Computed values

DD-PBE0 on HSE06 geometries run on monoclinic hafnium(IV) oxide, Se-for-O substitution (SeO), charge +1, spin 1/2, on the O site with 3 Hf at a mean 2.08 Å, about C1 symmetry, nucleus: Hf with 6 O at 2.04 to 2.19 Å and 1 Se at 2.49 Å, 2.49 Å from the atom with the most spin (remark: this charge is never the stable one; the isotropic part lacks core polarization) finished: isotropic ¹⁷⁷Hf hyperfine coupling a = -13.3 MHz, axial ¹⁷⁷Hf hyperfine coupling b (A∥ = a + 2b) = -0.62 MHz
rev-vdW-DF2 run on (101) surface of α-cristobalite SiO₂ with 4.9 Q³ silanols/nm², band of the symmetric Mo-Cl stretch of Cl bonded to Mo (one mode per cell) at the reacting site before the step O-MoCl4* + AlMe3 → O-MoMeCl3* + AlMe2Cl (earlier: MoCl5 binds at O-H and loses Cl as HCl), computational cell 1.6 nm² in area finished: mean length of the stretching bonds = 2.262 Å